## Sc3Cu2Sn3 (P-62m)
r2SCAN meta-GGA results
formation energy: -0.50 eV per atom

## BiKO2 (C2/c), +3% biaxial strain parallel to (010)
r2SCAN meta-GGA results
lowest optical phonon at the zone centre (negative if imaginary): 68.10 cm⁻¹
mean electronic relative permittivity: 3.924
long-wavelength refractive index (mean over directions): 1.981